Compound	Symmetry	System	Method	Remark	Result
ZrGe3O8	P2/m	-	DFT (PBEsol)	-	mean distance from Ge to its 6 nearest neighbours 1.915 Å
ordered GaSe0.75S0.25	Cm	nanosheet, number of layers: 2	rev-vdW-DF2	doubtful	ionization energy 5.67 eV
ordered Zr0.5Ti0.5Se2	-	nanosheet	DFT (PBE)	doubtful: it includes the strain energy of another functional's geometry	energy of mixing from TiSe2 and ZrSe2 as such sheets 19.52 meV/atom
CsHF2	-	film with its surfaces parallel to the (100) planes, thickness ≈ 9 Å, indices referred to the ordered cell, Br substituted for the outermost F	revTPSS	-	ionization energy 6.39 eV
NbMo3Se8	Imm2	W substituting for Mo (site 2 of 2), 1/6 substitution	optB88-vdW	doubtful: it includes the strain energy of another functional's geometry	substitution energy 0.26 eV
GaAl2Sb3	P3m1	(11-20) slab, 10.9-Å-thick slab	hybrid DFT (HSE06)	-	theoretical band gap 0.99 eV
ordered Ga0.8Al0.2P	R3m	(11-20) slab, 7.7-Å-thick slab	vdW-DF-cx	-	ionization energy 5.31 eV
ordered SrHf0.5Ti0.5O3	I4/m	(100) slab, 5.7-Å-thick slab	DFT (PBE)	-	electron affinity 1.75 eV
VW2NbO8	Pmmm	-	DFT (PBEsol)	doubtful	energy of formation -2.25 eV/atom
α-Ta2C	-	(10-10) slab, 8.1-Å-thick slab	DFT (PBEsol)	doubtful: it includes the strain energy of another functional's geometry	surface energy 4.08 J/m2
NiSi2	P-3m1	(11-20) slab, 7.1-Å-thick slab	DFT (PBEsol)	doubtful	density of states within about 0.2 eV of the Fermi level 0.326 states/eV per atom
theta-TaN	P-6m2	(11-20) slab, 8.9-Å-thick slab	DFT (PBE)	-	mean distance to the nearest neighbour 2.160 Å; distance between the film's outermost nuclei 7.197 Å; shortest distance between two atoms 2.062 Å